Crystal; Case; Theory; Remark; Result
transition state of the gas-phase ligand exchange Ni(tmeda)Cl2 + SiH(CH3)3 → NiH(tmeda)Cl + SiCl(CH3)3; "triplet path; tmeda: tetramethylethylenediamine"; ωB97X-D3(BJ); -; "length of the breaking Ni–Cl bond 2.41 Å; MBO(Ni–Cl) for the breaking bond 0.43; length of the breaking Si–H bond 1.68 Å; MBO(Si–H) for the breaking bond 0.48; Ni-H distance (forming bond) 1.64 Å; Mayer bond order of the forming Ni-H bond 0.44"
splitting of Zn(OH)(H2O)2-OIn(OH)2(H2O) at the Zn-O linkage by aqueous HCl etchant (cluster model for IGZO, ITO and other In, Ga, Zn or Sn oxides); 3 extra explicit H2O, [preassociated etchant] = 1 M, via initial coordination of the entering group to the metal; LC-ωPBE-D3(BJ)/SMD//B3LYP-D4; "this method missed its lab check; the metal has fewer neighbors than in many solids, so may react far more easily than its film; the metal may hold too few waters; ωB97M-V's barriers on metals are below measured ones; forms with a further bridge, which can be much lower, were left out"; "Δ‡G at 25 °C (greatest increase from the reactants or any preceding local minimum) 46.4 kJ/mol; common logarithm of the transition-state theory (TST) rate per bond per second with 1 molar pre-associated etchant at 25 °C 4.7"
α-cristobalite SiO2(101) with 4.9 Si-CH3 per nm²; etch step (*O)3Si(CH3) + HF(g) + NH3(g) → (*O)3SiF + CH4(g) + NH3(g) (HF replacing CH3, with NH3 as the proton's relay), 1.63 nm² cell; transition-state theory on HSE06-D3(BJ)//r2SCAN+rVV10; r2SCAN+rVV10 missed its lab check on barriers; "log10(k/s⁻¹) for barrier crossing from the adsorbed state at 25 °C -16.0; log10(k/s⁻¹) for barrier crossing from the adsorbed state at 250 °C -4.0; log10(k/s⁻¹) for barrier crossing from the adsorbed state at 600 °C 2.3"
amorphous mixed oxide of indium, gallium and zinc in the atomic proportions 5:1:6; "O atom (bonded to 3 In and 1 Zn; 2.47 Å from the defect) at two interstitial H from a split H2 (charge 0; as one H on metal and a hydroxyl; the metals nearest to either H are Zn at 1.7 Å, Zn at 1.8 Å, In at 2.7 Å, Zn at 2.7 Å and Zn at 2.7 Å)"; r2SCAN meta-GGA; "such values missed their lab check; a learned potential made the glass"; "¹⁷O NMR quadrupolar coupling parameter C_Q 3.26 MHz; η (EFG) 0.38"
aqueous-phase reaction Co(CH2N5)2(H2O)4 → Co(CH2N5)2(OH)(H2O)⁻ + 2 H2O + H⁺; ligand, in any protonation state: 5-aminotetrazolate; LC-ωPBE-D3(BJ)/SMD//B3LYP-D4 with no outer waters and a literature proton hydration energy; "the same calculation in ωB97M-V/SMD missed its lab check; the method's mean absolute error on like measurements is 4.1 log units"; acid ionization constant (pK_a) at 25 °C 7.8
InP(100)-(2×2), ending in P dimers with one H each; recoil ejection of H from the surface, kick along the outward normal to the H atom, which has 1 H-P bond to the surface and is outermost, 1.39 nm² cell at 0 K, one trajectory after a recoil of 3.532 eV; r2SCAN molecular dynamics; -; "magnetization integrated over the atomic spheres of the H at 2.22 fs 0.00 μB; magnetization integrated over the atomic spheres of the H at 5.36 fs 0.25 μB; magnetization integrated over the atomic spheres of the H at 10.44 fs 0.34 μB; magnetization integrated over the atomic spheres of the H at 18.03 fs 0.37 μB"
the gas-phase dissociation Mg(SiMe3)Cl → Mg(SiMe3) + Cl; -; ωB97M-V//ωB97X-D3(BJ); not checked against measurements; BDE(0 K) 4.96 eV
silicon (100)-(2×1) surface with one OH group and one hydrogen atom per dimer and the groups lined up on one side of the row; band of the Si-O stretch of OH bonded to Si (one mode per cell) at the reacting site after the step O-H* + O-MoO2Cl* → (O)2MoO2* + HCl (earlier: MoO2Cl2 binds at O-H and loses Cl as HCl), slab model with a cell area of 1.2 nm²; r2SCAN+rVV10; the product may have lower forms; "avg. bond length (stretching bonds) 1.670 Å; Cartesian force constant of the bonded pair projected onto the bond axis 23.0 eV/Å²; weight of the assigned motion in the band 75 %"
product complex of the gas-phase protolysis Ir(EtCp)(CO)2 + CH3OH → Ir(CH3O)(CO)2 + EtCpH; "singlet; EtCpH: 1-ethylcyclopentadiene"; r2SCAN-D4//ωB97X-D3(BJ); not checked against measurements; H(298 K) − ΣH(free reactants, 298 K) 27.9 kJ/mol
reaction Hf(CH3O)(MeCp)2N* → Hf(CH3O)(MeCp)2* + N* on Hf/N-terminated HfN(100); -; RPBE//rev-vdW-DF2; this method puts whole depositions too far uphill; reaction energy with each species adsorbed separately 2.59 eV
monoclinic ZrO2; vacancy–Si complex (VO–SiZr), charge +2, at a 4-fold site of O and a 3-fold site of O, C1 symmetry, local vibrational mode: the highest of 2, mainly a stretch of O-Si; r2SCAN meta-GGA; "its lab check passed, but had no case like this; may lie within the host's longitudinal optical band"; "Δω_harm (²⁸Si→³⁰Si at defect Si) -5.5 1/cm; ¹⁶O → ¹⁸O isotope shift of the harmonic frequency for an O atom 1.66 Å from the defect Si atom -32.3 1/cm"
Si0.5Ge0.5(100), with OH on each dimer's Si and H on its Ge, on alternate sides of the row; "surface Si atom (bonded to O and Ge, and to F and Cl of the adsorbate; 0.5 Å above the adsorbate-free surface's top heavy atom) beside reacted ClF3 (split into Cl (on Si) and 3 × F (on Si)), coverage 0.82 per nm²"; r2SCAN on r2SCAN+rVV10 geometries; "one random arrangement of the alloy; other products may be lower"; "atoms-in-molecules (AIM) charge on Si in the ground state 2.40 e; Bader charge on Si in the core-hole state, including the charge of the hole 2.10 e"